Computed values

| Crystal | System | Functional | Remark | cc component of the optical mass tensor for undoped host bands rigidly filled to the same electron density [m0] | Conductivity effective mass perpendicular to c (pristine host, rigid-band model, same electron density) [m0] |
|---|---|---|---|---|---|
| Zn2SnO4 (P4122) with Sb replacing 25% of the Sn atoms, i.e. 3.1×10²¹ Sb atoms per cm³ | non-SOC calculation, ordered array of neutral impurities, host at its undoped r2SCAN lattice constants | HSE06 on r2SCAN geometries | this method missed its lab check | 0.556 | 0.573 |